Relaxed structures from a DFT study of the reaction ZnEt* → Zn* + Et* (further dissociation; following ZnEt2 → ZnEt* + Et*; the grafted Zn is bonded to one O of the surface) on bare monoclinic ZrO2(-111)

They can include metastable forms and reference structures, such as a clean host or a free molecule. Learned potentials proposed many of the starting structures, and made any amorphous part.

A slab (C4H10O72ZnZr36), relaxed in r2SCAN+rVV10 with the first 36 atoms held:
123
Lattice="11.9703 0 0 -4.9808 11.1149 0 0 0 25" pbc="T T F"
O 8.003 3.232 6
O 2.352 6.937 6
O -3.298 10.642 6
O 10.682 0.442 6.446
O 5.031 4.147 6.446
O -0.619 7.852 6.446
O 4.436 0.532 6.537
O -1.214 4.237 6.537
O 5.106 7.942 6.537
O 8.232 0.659 6.927
Zr 9.528 2.347 6.899
O 2.582 4.364 6.927
Zr 3.877 6.052 6.899
O -3.069 8.069 6.927
Zr -1.773 9.757 6.899
O 1.8 2.027 7.142
O 8.12 5.732 7.142
O 2.47 9.437 7.142
Zr 3.832 2.599 7.155
Zr -1.819 6.304 7.155
Zr 4.501 10.009 7.155
Zr 6.307 0.128 7.431
Zr 0.589 0.353 7.428
Zr 0.657 3.833 7.431
Zr 6.909 4.058 7.428
Zr 6.976 7.538 7.431
Zr 1.258 7.763 7.428
O 5.876 2.143 7.948
O 0.226 5.848 7.948
O 6.546 9.553 7.948
O -0.562 2.257 8.149
O 5.758 5.962 8.149
O 0.108 9.667 8.149
O 8.593 3.098 8.498
O 2.943 6.803 8.498
O -2.708 10.508 8.498
O 3.78 2.957 9.134
O -1.876 6.668 9.14
O 4.447 10.369 9.136
O 6.692 0.218 9.512
O 1.043 3.92 9.508
O 7.37 7.628 9.515
O 0.242 0.298 9.741
O 6.563 4.009 9.735
O 0.908 7.721 9.74
Zr 5.545 2.07 10.047
Zr 6.214 9.476 10.049
Zr -0.115 5.78 10.054
O 4.246 0.476 10.2
O -1.403 4.175 10.185
O 4.921 7.881 10.181
Zr -0.276 2.291 10.284
Zr 6.046 6 10.287
Zr 0.386 9.713 10.316
Zr 8.621 3.61 10.515
Zr 2.968 7.317 10.506
Zr -2.68 11.015 10.52
O 9.745 1.717 10.611
O 4.096 5.43 10.606
O -1.562 9.136 10.62
Zr 8.45 0.129 10.749
Zr 2.801 3.839 10.74
Zr -2.843 7.53 10.774
O 1.787 1.889 11.06
O 8.097 5.594 11.074
O 2.446 9.305 11.067
O 7.297 1.978 11.296
O 1.654 5.694 11.276
O -3.999 9.391 11.312
O 4.572 2.946 11.662
O -1.098 6.628 11.677
O 5.212 10.321 11.663
O -0.24 2.833 12.291
O 6.074 6.534 12.306
O 0.427 10.254 12.332
O 8.913 3.631 12.649
O 3.27 7.359 12.643
O -2.371 11.072 12.697
O 2.466 3.779 12.827
O 8.114 0.055 12.856
O -3.198 7.453 12.875
Zr 1.435 1.858 13.344
Zr 2.12 9.233 13.327
Zr 7.695 2.066 13.372
Zr 7.763 5.549 13.374
Zr 2.037 5.777 13.353
Zr -3.616 9.48 13.379
O 0.196 0.185 13.517
Zr 4.516 3.351 13.633
O 6.549 3.876 13.631
O 0.9 7.567 13.579
Zr 5.178 10.72 13.638
Zr -1.13 6.979 13.692
O 5.781 1.543 13.949
Zr -1.182 3.547 13.9
O 0.133 5.214 13.869
Zr 5.146 7.271 13.908
O 6.449 8.971 13.943
Zr -0.53 11.055 13.96
O -1.696 9.021 14.179
O 9.558 1.657 14.268
O 3.315 1.833 14.313
O 3.916 5.379 14.256
O 3.982 9.159 14.344
O -2.34 5.416 14.356
O 0.334 2.633 14.794
O 6.662 6.366 14.805
O 1.01 9.975 14.823
H -3.245 10.996 15.507
H -0.304 6.406 15.951
Zn -0.468 9.106 16.005
H 4.014 0.765 16.34
C -2.855 10.837 16.526
C -0.531 7.236 16.64
C -1.329 10.87 16.576
H -2.713 6.99 16.691
H -3.248 9.873 16.862
H 1.64 0.509 17.113
H 0.307 7.16 17.344
C -1.852 6.936 17.364
H -1.007 10.755 17.62
H -1.867 5.937 17.811
H -2.03 7.655 18.168

A slab (C4H10O72ZnZr36), relaxed in r2SCAN+rVV10 with the first 36 atoms held:
123
Lattice="11.9703 0 0 -4.9808 11.1149 0 0 0 25" pbc="T T F"
O 8.003 3.232 6
O 2.352 6.937 6
O -3.298 10.642 6
O 10.682 0.442 6.446
O 5.031 4.147 6.446
O -0.619 7.852 6.446
O 4.436 0.532 6.537
O -1.214 4.237 6.537
O 5.106 7.942 6.537
O 8.232 0.659 6.927
Zr 9.528 2.347 6.899
O 2.582 4.364 6.927
Zr 3.877 6.052 6.899
O -3.069 8.069 6.927
Zr -1.773 9.757 6.899
O 1.8 2.027 7.142
O 8.12 5.732 7.142
O 2.47 9.437 7.142
Zr 3.832 2.599 7.155
Zr -1.819 6.304 7.155
Zr 4.501 10.009 7.155
Zr 6.307 0.128 7.431
Zr 0.589 0.353 7.428
Zr 0.657 3.833 7.431
Zr 6.909 4.058 7.428
Zr 6.976 7.538 7.431
Zr 1.258 7.763 7.428
O 5.876 2.143 7.948
O 0.226 5.848 7.948
O 6.546 9.553 7.948
O -0.562 2.257 8.149
O 5.758 5.962 8.149
O 0.108 9.667 8.149
O 8.593 3.098 8.498
O 2.943 6.803 8.498
O -2.708 10.508 8.498
O 3.78 2.964 9.136
O -1.874 6.673 9.135
O 4.45 10.374 9.135
O 6.693 0.22 9.51
O 1.046 3.918 9.509
O 7.367 7.629 9.513
O 0.245 0.301 9.74
O 6.562 4.01 9.735
O 0.909 7.719 9.742
Zr 5.543 2.072 10.047
Zr 6.214 9.477 10.05
Zr -0.111 5.777 10.053
O 4.243 0.477 10.185
O -1.402 4.173 10.173
O 4.918 7.883 10.182
Zr -0.274 2.293 10.285
Zr 6.045 6.001 10.287
Zr 0.387 9.714 10.309
Zr 8.622 3.614 10.514
Zr 2.966 7.312 10.51
Zr -2.679 11.018 10.521
O 9.748 1.72 10.614
O 4.097 5.431 10.61
O -1.556 9.136 10.63
Zr 8.452 0.135 10.745
Zr 2.8 3.841 10.748
Zr -2.846 7.531 10.764
O 1.788 1.89 11.069
O 8.096 5.597 11.07
O 2.45 9.306 11.062
O 7.299 1.982 11.295
O 1.655 5.69 11.283
O -3.998 9.395 11.31
O 4.568 2.941 11.667
O -1.121 6.604 11.659
O 5.216 10.325 11.662
O -0.233 2.85 12.292
O 6.082 6.549 12.302
O 0.443 10.302 12.316
O 8.919 3.637 12.646
O 3.277 7.361 12.654
O -2.36 11.065 12.696
O 2.466 3.79 12.841
O 8.121 0.061 12.852
O -3.191 7.463 12.868
Zr 2.132 9.241 13.305
Zr 1.44 1.864 13.352
Zr 7.7 2.071 13.369
Zr 7.767 5.554 13.371
Zr 2.035 5.787 13.375
O 0.867 7.596 13.436
Zr -3.608 9.482 13.382
O 0.207 0.192 13.523
Zr 4.52 3.355 13.637
O 6.553 3.881 13.618
Zr 5.186 10.725 13.637
Zr -1.129 6.993 13.66
Zr -1.179 3.558 13.899
O 0.134 5.24 13.889
Zr 5.151 7.273 13.908
O 6.458 8.978 13.946
Zr -0.514 11.053 13.942
O 5.791 1.548 13.967
O 3.939 5.376 14.248
O -1.691 9.019 14.208
O 9.565 1.666 14.264
O 3.322 1.825 14.317
O 3.989 9.167 14.338
O -2.339 5.424 14.353
O 0.339 2.648 14.796
O 6.669 6.369 14.802
O 1.019 9.967 14.804
H -3.205 10.95 15.538
H 1.953 7.178 15.626
H -0.648 6.43 16.015
Zn -0.418 9.101 16.048
H 4.041 0.703 16.358
C 1.42 6.793 16.511
C -0.054 7.207 16.523
H 1.566 5.708 16.556
C -2.836 10.806 16.568
C -1.311 10.823 16.643
H -3.25 9.856 16.916
H 1.662 0.498 17.128
H 1.963 7.226 17.354
H -0.436 7.119 17.547
H -1.01 10.765 17.698

A slab (C4H10O72ZnZr36), relaxed in r2SCAN+rVV10 with the first 36 atoms held:
123
Lattice="11.9703 0 0 -4.9808 11.1149 0 0 0 25" pbc="T T F"
O 8.003 3.232 6
O 2.352 6.937 6
O -3.298 10.642 6
O 10.682 0.442 6.446
O 5.031 4.147 6.446
O -0.619 7.852 6.446
O 4.436 0.532 6.537
O -1.214 4.237 6.537
O 5.106 7.942 6.537
O 8.232 0.659 6.927
Zr 9.528 2.347 6.899
O 2.582 4.364 6.927
Zr 3.877 6.052 6.899
O -3.069 8.069 6.927
Zr -1.773 9.757 6.899
O 1.8 2.027 7.142
O 8.12 5.732 7.142
O 2.47 9.437 7.142
Zr 3.832 2.599 7.155
Zr -1.819 6.304 7.155
Zr 4.501 10.009 7.155
Zr 6.307 0.128 7.431
Zr 0.589 0.353 7.428
Zr 0.657 3.833 7.431
Zr 6.909 4.058 7.428
Zr 6.976 7.538 7.431
Zr 1.258 7.763 7.428
O 5.876 2.143 7.948
O 0.226 5.848 7.948
O 6.546 9.553 7.948
O -0.562 2.257 8.149
O 5.758 5.962 8.149
O 0.108 9.667 8.149
O 8.593 3.098 8.498
O 2.943 6.803 8.498
O -2.708 10.508 8.498
O 3.778 2.958 9.136
O -1.876 6.667 9.134
O 4.447 10.367 9.138
O 6.693 0.218 9.512
O 1.045 3.916 9.51
O 7.364 7.629 9.513
O 0.245 0.301 9.739
O 6.56 4.008 9.734
O 0.909 7.719 9.742
Zr 5.543 2.072 10.048
Zr 6.212 9.477 10.049
Zr -0.11 5.776 10.053
O 4.245 0.475 10.191
O -1.398 4.171 10.186
O 4.919 7.885 10.197
Zr -0.274 2.29 10.285
Zr 6.044 5.998 10.287
Zr 0.386 9.711 10.31
Zr 8.621 3.611 10.513
Zr 2.964 7.31 10.512
Zr -2.678 11.018 10.519
O 9.744 1.719 10.602
O 4.092 5.43 10.601
O -1.559 9.134 10.625
Zr 8.452 0.134 10.75
Zr 2.799 3.84 10.75
Zr -2.846 7.526 10.761
O 1.786 1.887 11.074
O 8.095 5.594 11.066
O 2.447 9.305 11.068
O 7.299 1.98 11.295
O 1.653 5.689 11.284
O -3.999 9.395 11.307
O 4.571 2.949 11.665
O -1.119 6.609 11.657
O 5.234 10.347 11.668
O -0.248 2.805 12.304
O 6.071 6.516 12.306
O 0.427 10.282 12.323
O 8.914 3.633 12.645
O 3.27 7.357 12.658
O -2.369 11.058 12.695
O 2.46 3.785 12.841
O 8.12 0.054 12.854
O -3.194 7.451 12.863
Zr 2.12 9.239 13.313
Zr 1.436 1.856 13.364
Zr 7.699 2.066 13.371
Zr 7.762 5.545 13.374
Zr 2.03 5.782 13.378
O 0.86 7.592 13.446
Zr -3.614 9.471 13.371
O 0.23 0.17 13.635
Zr 4.519 3.348 13.638
O 6.555 3.87 13.644
Zr 5.186 10.713 13.648
Zr -1.136 6.987 13.662
O 5.785 1.536 13.932
Zr -1.184 3.549 13.905
O 0.124 5.233 13.868
Zr 5.143 7.26 13.908
O 6.444 8.954 13.903
Zr -0.524 11.042 13.95
O -1.718 9.013 14.229
O 9.563 1.661 14.27
O 3.322 1.824 14.317
O 3.933 5.368 14.251
O 3.983 9.165 14.346
O -2.343 5.418 14.356
O 0.345 2.664 14.802
O 6.666 6.367 14.804
O 1.006 9.971 14.811
H 1.96 7.186 15.614
H 2.929 0.181 15.983
H -0.634 6.423 15.999
Zn -0.444 9.092 16.085
H 5.297 1.172 16.518
H 1.582 5.702 16.526
C 1.432 6.787 16.495
C -0.043 7.195 16.518
C -1.314 10.822 16.653
C 4.574 0.791 17.246
H 1.977 7.209 17.343
H -1.97 10.428 17.44
H -0.421 7.084 17.542
H 4.012 1.649 17.626
H 5.165 0.389 18.072

A slab (C4H10O72ZnZr36), relaxed in r2SCAN+rVV10 with the first 36 atoms held:
123
Lattice="11.9703 0 0 -4.9808 11.1149 0 0 0 25" pbc="T T F"
O 8.003 3.232 6
O 2.352 6.937 6
O -3.298 10.642 6
O 10.682 0.442 6.446
O 5.032 4.147 6.446
O -0.619 7.852 6.446
O 4.436 0.532 6.537
O -1.214 4.237 6.537
O 5.106 7.942 6.537
O 8.232 0.659 6.926
Zr 9.528 2.347 6.899
O 2.582 4.364 6.926
Zr 3.877 6.052 6.899
O -3.069 8.069 6.926
Zr -1.773 9.757 6.899
O 1.8 2.027 7.142
O 8.12 5.732 7.142
O 2.47 9.437 7.142
Zr 3.832 2.599 7.155
Zr -1.819 6.304 7.155
Zr 4.501 10.009 7.155
Zr 6.307 0.128 7.431
Zr 0.589 0.353 7.428
Zr 0.657 3.833 7.431
Zr 6.909 4.058 7.428
Zr 6.976 7.538 7.431
Zr 1.258 7.762 7.428
O 5.876 2.143 7.948
O 0.226 5.848 7.948
O 6.546 9.553 7.948
O -0.562 2.257 8.149
O 5.758 5.962 8.149
O 0.108 9.667 8.149
O 8.593 3.098 8.498
O 2.943 6.803 8.498
O -2.708 10.508 8.498
O 3.767 2.93 9.14
O -1.881 6.65 9.137
O 4.452 10.366 9.135
O 6.685 0.217 9.518
O 1.045 3.917 9.511
O 7.363 7.627 9.514
O 0.243 0.299 9.741
O 6.558 4.006 9.729
O 0.91 7.714 9.741
Zr 5.541 2.068 10.047
Zr -0.111 5.778 10.047
Zr 6.215 9.478 10.055
O -1.397 4.176 10.204
O 4.926 7.877 10.201
O 4.26 0.465 10.276
Zr -0.272 2.289 10.289
Zr 6.043 5.991 10.287
Zr 0.38 9.706 10.339
Zr 8.62 3.611 10.513
Zr 2.972 7.3 10.491
Zr -2.684 11.002 10.533
O 9.746 1.722 10.602
O 4.084 5.423 10.584
O -1.583 9.13 10.575
Zr 8.459 0.136 10.743
Zr 2.797 3.829 10.756
Zr -2.857 7.537 10.758
O 2.47 9.299 11.04
O 1.783 1.879 11.08
O 8.091 5.587 11.065
O 7.297 1.984 11.288
O 1.648 5.693 11.292
O -4.001 9.397 11.316
O 4.577 2.966 11.66
O -1.084 6.66 11.658
O 5.224 10.335 11.668
O -0.255 2.801 12.305
O 6.043 6.472 12.316
O 0.386 10.017 12.383
O 3.251 7.365 12.643
O 8.901 3.639 12.654
O -2.388 11.049 12.733
O 8.112 0.041 12.832
O 2.456 3.767 12.84
O -3.234 7.434 12.838
Zr 2.103 9.18 13.235
Zr 1.42 1.836 13.369
Zr 7.669 2.056 13.362
Zr 7.76 5.533 13.37
Zr 2.028 5.766 13.376
Zr -3.606 9.453 13.406
O 0.195 0.162 13.593
Zr 4.512 3.324 13.637
Zr -1.143 6.999 13.642
O 6.546 3.867 13.663
Zr 5.184 10.712 13.654
O 0.92 7.549 13.752
O 5.756 1.533 13.922
Zr -1.192 3.554 13.901
O 0.116 5.208 13.864
Zr 5.144 7.242 13.918
O 6.404 8.939 13.886
Zr -0.595 11.032 14.088
O -1.715 8.947 14.173
O 9.519 1.654 14.271
O 3.299 1.827 14.325
O 3.897 5.377 14.273
O -2.343 5.449 14.36
O 3.927 9.177 14.423
O 0.307 2.633 14.808
O 6.658 6.363 14.811
O 1.252 10.125 14.857
H -3.277 9.964 15.942
H 1.719 0.62 16.137
Zn 2.613 10.324 16.05
H 10.487 0.505 16.173
C -1.276 10.805 16.249
H 5.642 9.844 16.368
C -2.784 10.807 16.466
H -0.833 9.891 16.657
H 4.148 0.541 16.788
C 5.357 10.778 16.862
C 3.922 10.733 17.397
H -3.081 10.662 17.513
H 6.088 10.932 17.661
H 8.646 0.567 17.875
H 3.836 9.967 18.174

A slab (C4H10O72ZnZr36), relaxed in r2SCAN+rVV10 with the first 36 atoms held:
123
Lattice="11.9703 0 0 -4.9808 11.1149 0 0 0 27.5" pbc="T T F"
O 8.003 3.232 6
O 2.352 6.937 6
O -3.298 10.642 6
O 10.682 0.442 6.446
O 5.032 4.147 6.446
O -0.619 7.852 6.446
O 4.436 0.532 6.537
O -1.214 4.237 6.537
O 5.106 7.942 6.537
O 8.232 0.659 6.926
Zr 9.528 2.347 6.899
O 2.582 4.364 6.926
Zr 3.877 6.052 6.899
O -3.069 8.069 6.926
Zr -1.773 9.757 6.899
O 1.8 2.027 7.142
O 8.12 5.732 7.142
O 2.47 9.437 7.142
Zr 3.832 2.599 7.155
Zr -1.819 6.304 7.155
Zr 4.501 10.009 7.155
Zr 6.307 0.128 7.431
Zr 0.589 0.353 7.428
Zr 0.657 3.833 7.431
Zr 6.909 4.058 7.428
Zr 6.976 7.538 7.431
Zr 1.258 7.762 7.428
O 5.876 2.143 7.948
O 0.226 5.848 7.948
O 6.546 9.553 7.948
O -0.562 2.257 8.149
O 5.758 5.962 8.149
O 0.108 9.667 8.149
O 8.593 3.098 8.498
O 2.943 6.803 8.498
O -2.708 10.508 8.498
O 3.767 2.931 9.14
O -1.881 6.65 9.137
O 4.452 10.366 9.135
O 6.685 0.217 9.518
O 1.045 3.917 9.511
O 7.363 7.627 9.514
O 0.243 0.299 9.742
O 6.558 4.006 9.729
O 0.91 7.714 9.742
Zr 5.541 2.068 10.047
Zr -0.11 5.778 10.047
Zr 6.215 9.478 10.055
O -1.397 4.176 10.204
O 4.926 7.877 10.201
O 4.26 0.465 10.276
Zr -0.272 2.289 10.289
Zr 6.043 5.991 10.287
Zr 0.38 9.706 10.339
Zr 8.62 3.611 10.513
Zr 2.972 7.3 10.491
Zr -2.684 11.003 10.534
O 9.746 1.722 10.602
O 4.084 5.423 10.584
O -1.583 9.13 10.575
Zr 8.459 0.136 10.743
Zr 2.797 3.829 10.756
Zr -2.857 7.537 10.758
O 2.47 9.299 11.04
O 1.783 1.879 11.08
O 8.091 5.587 11.065
O 7.297 1.984 11.288
O 1.648 5.693 11.293
O -4.001 9.397 11.316
O 4.576 2.965 11.66
O -1.084 6.66 11.658
O 5.223 10.335 11.668
O -0.254 2.802 12.305
O 6.044 6.473 12.316
O 0.386 10.017 12.383
O 3.251 7.365 12.644
O 8.901 3.639 12.654
O -2.388 11.049 12.733
O 8.112 0.041 12.833
O 2.456 3.767 12.84
O -3.234 7.434 12.838
Zr 2.103 9.18 13.236
Zr 1.42 1.837 13.369
Zr 7.669 2.056 13.362
Zr 7.76 5.533 13.37
Zr 2.028 5.766 13.376
Zr -3.606 9.454 13.406
O 0.195 0.162 13.593
Zr 4.512 3.324 13.637
Zr -1.143 6.999 13.643
O 6.546 3.867 13.664
Zr 5.184 10.712 13.654
O 0.92 7.55 13.752
O 5.757 1.533 13.923
Zr -1.192 3.554 13.901
O 0.116 5.208 13.865
Zr 5.144 7.242 13.919
O 6.405 8.939 13.887
Zr -0.595 11.032 14.088
O -1.714 8.948 14.172
O 9.519 1.654 14.271
O 3.299 1.827 14.325
O 3.897 5.378 14.273
O -2.343 5.449 14.361
O 3.927 9.177 14.424
O 0.307 2.633 14.808
O 6.657 6.363 14.811
O 1.252 10.124 14.858
H -3.276 9.962 15.942
Zn 2.613 10.33 16.049
H 1.716 0.618 16.135
H 10.493 0.502 16.17
C -1.278 10.806 16.249
H 5.64 9.841 16.376
C -2.786 10.806 16.465
H -0.834 9.892 16.657
H 4.146 0.543 16.787
C 5.357 10.78 16.863
C 3.921 10.745 17.394
H -3.083 10.662 17.512
H 6.087 10.937 17.663
H 8.648 0.584 17.863
H 3.829 9.987 18.178

A slab (C4H10O72ZnZr36), relaxed in r2SCAN+rVV10 with the first 36 atoms held:
123
Lattice="11.9703 0 0 -4.9808 11.1149 0 0 0 27.5" pbc="T T F"
O 8.003 3.232 6
O 2.352 6.937 6
O -3.298 10.642 6
O 10.682 0.442 6.446
O 5.032 4.147 6.446
O -0.619 7.852 6.446
O 4.436 0.532 6.537
O -1.214 4.237 6.537
O 5.106 7.942 6.537
O 8.232 0.659 6.926
Zr 9.528 2.347 6.899
O 2.582 4.364 6.926
Zr 3.877 6.052 6.899
O -3.069 8.069 6.926
Zr -1.773 9.757 6.899
O 1.8 2.027 7.142
O 8.12 5.732 7.142
O 2.47 9.437 7.142
Zr 3.832 2.599 7.155
Zr -1.819 6.304 7.155
Zr 4.501 10.009 7.155
Zr 6.307 0.128 7.431
Zr 0.589 0.353 7.428
Zr 0.657 3.833 7.431
Zr 6.909 4.058 7.428
Zr 6.976 7.538 7.431
Zr 1.258 7.762 7.428
O 5.876 2.143 7.948
O 0.226 5.848 7.948
O 6.546 9.553 7.948
O -0.562 2.257 8.149
O 5.758 5.962 8.149
O 0.108 9.667 8.149
O 8.593 3.098 8.498
O 2.943 6.803 8.498
O -2.708 10.508 8.498
O 3.767 2.931 9.14
O -1.881 6.65 9.137
O 4.452 10.366 9.135
O 6.685 0.217 9.519
O 1.045 3.917 9.511
O 7.363 7.627 9.514
O 0.243 0.299 9.741
O 6.558 4.006 9.729
O 0.91 7.714 9.742
Zr 5.541 2.068 10.047
Zr -0.111 5.778 10.047
Zr 6.215 9.478 10.054
O -1.397 4.176 10.204
O 4.926 7.877 10.2
O 4.259 0.465 10.276
Zr -0.272 2.288 10.289
Zr 6.043 5.991 10.287
Zr 0.38 9.706 10.34
Zr 8.62 3.611 10.513
Zr 2.972 7.3 10.491
Zr -2.684 11.003 10.533
O 9.746 1.722 10.603
O 4.084 5.423 10.584
O -1.582 9.13 10.576
Zr 8.459 0.136 10.743
Zr 2.796 3.829 10.756
Zr -2.857 7.537 10.758
O 2.47 9.299 11.04
O 1.783 1.879 11.081
O 8.091 5.588 11.065
O 7.297 1.984 11.288
O 1.648 5.693 11.292
O -4.001 9.397 11.316
O 4.576 2.965 11.66
O -1.084 6.66 11.658
O 5.223 10.334 11.668
O -0.254 2.803 12.304
O 6.045 6.475 12.316
O 0.387 10.018 12.383
O 3.252 7.365 12.644
O 8.901 3.64 12.655
O -2.389 11.049 12.732
O 8.112 0.042 12.833
O 2.456 3.767 12.84
O -3.234 7.435 12.838
Zr 2.104 9.179 13.236
Zr 1.42 1.837 13.368
Zr 7.669 2.056 13.362
Zr 7.76 5.534 13.37
Zr 2.028 5.766 13.376
Zr -3.606 9.454 13.406
O 0.195 0.162 13.591
Zr 4.512 3.324 13.638
Zr -1.144 7 13.643
O 6.546 3.867 13.662
Zr 5.184 10.712 13.654
O 0.92 7.55 13.751
O 5.757 1.533 13.925
Zr -1.192 3.555 13.901
O 0.116 5.208 13.865
Zr 5.144 7.243 13.918
O 6.405 8.94 13.889
Zr -0.596 11.032 14.088
O -1.713 8.949 14.172
O 9.52 1.655 14.27
O 3.299 1.826 14.324
O 3.897 5.377 14.273
O -2.343 5.45 14.361
O 3.927 9.178 14.423
O 0.307 2.633 14.808
O 6.657 6.363 14.81
O 1.249 10.123 14.858
H -3.275 9.958 15.942
Zn 2.61 10.346 16.045
H 10.51 0.484 16.141
H 1.711 0.615 16.132
C -1.28 10.808 16.25
H 5.631 9.826 16.392
C -2.788 10.805 16.465
H -0.834 9.897 16.661
H 4.141 0.548 16.787
C 5.359 10.78 16.854
C 3.921 10.782 17.381
H -3.087 10.661 17.511
H 6.088 10.952 17.652
H 8.66 0.638 17.82
H 3.817 10.049 18.187

A slab (C4H10O72ZnZr36), relaxed in r2SCAN+rVV10 with the first 36 atoms held:
123
Lattice="11.9703 0 0 -4.9808 11.1149 0 0 0 27.5" pbc="T T F"
O 8.003 3.232 6
O 2.352 6.937 6
O -3.298 10.642 6
O 10.682 0.442 6.446
O 5.032 4.147 6.446
O -0.619 7.852 6.446
O 4.436 0.532 6.537
O -1.214 4.237 6.537
O 5.106 7.942 6.537
O 8.232 0.659 6.926
Zr 9.528 2.347 6.899
O 2.582 4.364 6.926
Zr 3.877 6.052 6.899
O -3.069 8.069 6.926
Zr -1.773 9.757 6.899
O 1.8 2.027 7.142
O 8.12 5.732 7.142
O 2.47 9.437 7.142
Zr 3.832 2.599 7.155
Zr -1.819 6.304 7.155
Zr 4.501 10.009 7.155
Zr 6.307 0.128 7.431
Zr 0.589 0.353 7.428
Zr 0.657 3.833 7.431
Zr 6.909 4.058 7.428
Zr 6.976 7.538 7.431
Zr 1.258 7.762 7.428
O 5.876 2.143 7.948
O 0.226 5.848 7.948
O 6.546 9.553 7.948
O -0.562 2.257 8.149
O 5.758 5.962 8.149
O 0.108 9.667 8.149
O 8.593 3.098 8.498
O 2.943 6.803 8.498
O -2.708 10.508 8.498
O 3.765 2.927 9.141
O -1.882 6.645 9.137
O 4.451 10.362 9.137
O 6.685 0.217 9.519
O 1.044 3.916 9.512
O 7.361 7.626 9.513
O 0.243 0.299 9.74
O 6.557 4.004 9.728
O 0.91 7.714 9.742
Zr 5.541 2.068 10.048
Zr -0.11 5.778 10.049
Zr 6.213 9.479 10.053
O -1.395 4.176 10.215
O 4.927 7.878 10.21
O 4.261 0.464 10.282
Zr -0.273 2.287 10.289
Zr 6.042 5.989 10.287
Zr 0.381 9.704 10.342
Zr 8.619 3.609 10.513
Zr 2.971 7.298 10.492
Zr -2.683 11.004 10.533
O 9.742 1.722 10.594
O 4.081 5.422 10.578
O -1.584 9.128 10.571
Zr 8.459 0.136 10.746
Zr 2.795 3.827 10.758
Zr -2.856 7.534 10.754
O 2.472 9.298 11.041
O 1.78 1.879 11.082
O 8.09 5.585 11.063
O 7.297 1.983 11.289
O 1.647 5.691 11.293
O -4.002 9.396 11.31
O 4.577 2.971 11.66
O -1.081 6.666 11.66
O 5.237 10.351 11.672
O -0.268 2.772 12.313
O 6.039 6.457 12.318
O 0.378 9.999 12.386
O 3.244 7.359 12.645
O 8.895 3.637 12.656
O -2.397 11.044 12.725
O 8.112 0.037 12.833
O 2.45 3.765 12.841
O -3.231 7.428 12.832
Zr 2.103 9.175 13.239
Zr 1.413 1.832 13.38
Zr 7.667 2.052 13.364
Zr 7.755 5.528 13.372
Zr 2.021 5.763 13.378
Zr -3.613 9.446 13.392
Zr 4.508 3.321 13.639
Zr -1.152 7.001 13.648
O 0.21 0.147 13.671
O 6.545 3.86 13.68
Zr 5.182 10.702 13.663
O 0.103 5.206 13.848
O 0.913 7.546 13.765
O 5.748 1.525 13.9
Zr -1.198 3.551 13.905
Zr 5.138 7.234 13.918
O 6.4 8.926 13.866
Zr -0.599 11.034 14.086
O -1.756 8.954 14.215
O 9.515 1.652 14.275
O 3.292 1.823 14.322
O 3.891 5.372 14.275
O -2.347 5.45 14.362
O 3.934 9.17 14.417
O 0.307 2.646 14.813
O 6.656 6.363 14.811
O 1.256 10.125 14.849
Zn 2.572 10.369 16.074
H 10.48 0.481 16.162
C -1.151 10.863 16.279
H 5.588 9.822 16.411
H -2.248 10.945 16.357
H -0.888 9.857 16.622
H 4.166 1.821 16.861
C 5.327 10.779 16.876
H 5.58 0.793 17.07
C 4.484 0.815 17.153
C 3.89 10.79 17.404
H 6.058 10.942 17.673
H 8.634 0.65 17.837
H 4.256 0.706 18.22
H 3.779 10.062 18.212
